DFT results

Q: What does DFT (r2SCAN) give for Ca₂HgNSb (space group P4/mmm, #123)?
A: The V/N is 22 Å³/atom.